Simulation summary

InAl2GaBAs5 in Cm, +3% biaxial strain in the (001) plane, other dimensions held by DFT-HSE06 → lowest optical phonon at the zone centre (negative if imaginary) 60.84 cm⁻¹
Hf3Ga5 in Pmmm by DFT-PBEsol → lowest optical phonon at the zone centre (negative if imaginary) 85.51 cm⁻¹